Calculated properties

## Pb(111)–1L WSSe (S side down) interface
r²SCAN+rVV10 with HSE06 band edges results
remark: this method failed a lab check: a barrier's change between two contacts, against spectra
electron injection barrier: 0.324 eV
hole injection barrier: 1.606 eV

## Cmce CoGe2(110) on I-42d CuGaSe2(101)
r²SCAN+rVV10 with HSE06 band edges results
remark: this method failed a lab check: a barrier's change between two metals on one substrate
electron injection barrier: 0.52 eV
hole injection barrier: 0.85 eV

## TmAu(110) [Pm-3m] on a CsBr(110) [Pm-3m] substrate
r²SCAN+rVV10 with HSE06 band edges results
remark: this method failed a lab check: a barrier's change between two metals on one substrate; 4f levels left out
electron injection barrier: 1.09 eV
hole injection barrier: 4.48 eV

## SrGa4(101) [I4/mmm] on a LaInO3(001) [Pnma] substrate
r²SCAN+rVV10 with HSE06 band edges results
remark: this method failed a lab check: a barrier's change between two metals on one substrate
electron injection barrier: 1.20 eV
hole injection barrier: 3.15 eV

## Pd3Pb/Si(111) Schottky junction
r²SCAN with HSE06 band edges results
remark: this method failed its lab check
electron injection barrier: 0.56 eV
hole injection barrier: 0.55 eV

## WSi2(001) [I4/mmm] on an Y2Si2O7(110) [C2/m] substrate
r²SCAN+rVV10 with HSE06 band edges results
remark: this method failed a lab check: a barrier's change between two metals on one substrate
electron injection barrier: 1.59 eV
hole injection barrier: 5.03 eV

## TiAl3/InGaP2(110) Schottky junction
r²SCAN with HSE06 band edges results
remark: this method failed its lab check
electron injection barrier: 0.60 eV
hole injection barrier: 1.14 eV

## PrMg2(111) [Fd-3m] on a La2GeI2(0001) [R-3m] substrate
r²SCAN+rVV10 with HSE06 band edges results
remark: this method failed a lab check: a barrier's change between two metals on one substrate; 4f levels left out
electron injection barrier: -0.11 eV
hole injection barrier: 0.75 eV

## amorphous Nb0.8Ti0.2O2.4/4H-SiC interface
r²SCAN with hybrid band edges results
remark: a learned potential made the glass; this method failed a lab check: barrier for electrons
conduction band offset (CBO, Nb0.8Ti0.2O2.4 relative to 4H-SiC): -0.046 eV

## FeSn(0001) [P6/mmm] on a SrCaSn(100) [Pnma] substrate
r²SCAN+rVV10 with HSE06 band edges results
remark: this method failed a lab check: a barrier's change between two metals on one substrate
electron injection barrier: 0.48 eV
hole injection barrier: 0.14 eV

## Ir(100) [Fm-3m] on a CaMnO3(010) [Pnma] substrate
r²SCAN+rVV10 with HSE06 band edges results
remark: this method failed a lab check: a barrier's change between two metals on one substrate
electron injection barrier: -0.05 eV
hole injection barrier: 1.96 eV

## TiO(20-1) [C2/m] on a BaTiO3(100) [Amm2] substrate
r²SCAN+rVV10 with HSE06 band edges results
remark: this method failed a lab check: a barrier's change between two metals on one substrate
electron injection barrier: 0.35 eV
hole injection barrier: 3.16 eV

## LaSn3(110) [Pm-3m] on a ZrS2(0001) [P-3m1] substrate
r²SCAN+rVV10 with HSE06 band edges results
remark: this method failed a lab check: a barrier's change between two metals on one substrate
electron injection barrier: 0.22 eV
hole injection barrier: 1.45 eV

## P63/mmc Pt2Si3(10-10) on P21/c Ba2TiO4(001)
r²SCAN+rVV10 with HSE06 band edges results
remark: this method failed a lab check: a barrier's change between two metals on one substrate
electron injection barrier: 2.97 eV
hole injection barrier: 2.80 eV

## NbC on InAlAs2(110)
r²SCAN with HSE06 band edges results
remark: this method failed a lab check: a barrier's change between two contacts on one III–V crystal; this method failed a lab check: a barrier's change between two nitrides or other such compounds on Si or Ge
electron injection barrier: 0.15 eV
hole injection barrier: 1.21 eV

## Ru(0001)/polar orthorhombic hafnia-structured HfO2(210)
r²SCAN+rVV10 with HSE06 band edges results
electron injection barrier: 2.67 eV

## ScAl3(100) [Pm-3m] on a PrSF(001) [P4/nmm] substrate
r²SCAN+rVV10 with HSE06 band edges results
remark: this method failed a lab check: a barrier's change between two metals on one substrate; 4f levels left out
electron injection barrier: -0.02 eV
hole injection barrier: 2.10 eV

## Ru2Si/3C-SiC(100) Schottky junction
r²SCAN with HSE06 band edges results
remark: this method failed its lab check
electron injection barrier: 0.66 eV
hole injection barrier: 1.57 eV

## Yb3Si5/BeTe(110) Schottky junction
r²SCAN with HSE06 band edges results
remark: this method failed a lab check: a barrier's change between two contacts on one III–V crystal; this method failed a lab check: a barrier's change between two nitrides or other such compounds on Si or Ge
electron injection barrier: 1.94 eV
hole injection barrier: 0.47 eV

## Mg(10-11) [P6_3/mmc] on a Tb2O2Te(102) [I4/mmm] substrate
r²SCAN+rVV10 with HSE06 band edges results
remark: this method failed a lab check: a barrier's change between two metals on one substrate; 4f levels left out
electron injection barrier: 0.20 eV
hole injection barrier: 1.56 eV

## Y2C3(100) [I-43d] on a CaZrO3(010) [Pnma] substrate
r²SCAN+rVV10 with HSE06 band edges results
remark: this method failed a lab check: a barrier's change between two metals on one substrate
electron injection barrier: 1.18 eV
hole injection barrier: 4.45 eV

## ZrB12(111) [Fm-3m] on a BaAl2O4(0001) [P6_322] substrate
r²SCAN+rVV10 with HSE06 band edges results
remark: this method failed a lab check: a barrier's change between two metals on one substrate
electron injection barrier: 0.49 eV
hole injection barrier: 5.14 eV

## V(110)/Y2SiO5(−111)
r²SCAN+rVV10 with HSE06 band edges results
electron injection barrier: 1.54 eV

## Pd-for-Ni substitution at the NiSi0.5Ge0.5(010)/Si0.5Ge0.5(001) interface, sheet concentration of 1.62×10¹⁴ atoms/cm²
r2SCAN results
remark: an idealized interface; this method failed its lab check
Φ_Bn: 0.52 eV
p-type Schottky barrier height: 0.08 eV